Calculated properties

CCHCCHCO adsorbed on the Ru (0001) facet was studied in rev-vdW-DF2, where its nearest surface Ru distance from adsorbate C equals 2.00 angstrom, its nearest surface Ru distance from adsorbate O equals 2.11 angstrom, its largest C-C bond length inside the adsorbate equals 1.46 angstrom, its C–H bond distance in the adsorbate equals 1.10 angstrom and its C–O bond distance in the adsorbate equals 1.31 angstrom.